Simulation summary

Crystal, Method, Remark, Thermochemical threshold energy at 0 K [eV]
gas-phase electron-impact dissociative ionization e + Nb(SiH₃)Cl₄ → Nb(SiH₃)Cl₃⁺ + Cl + 2e, PBE0-D3(BJ)//ωB97X-D3(BJ), not checked against measurements, 10.99
reaction TaH₂Cl₂(g) + e⁻ → TaHCl₂(g) + H⁻(g), PBE0-D3(BJ)//ωB97X-D3(BJ), not checked against measurements, 2.29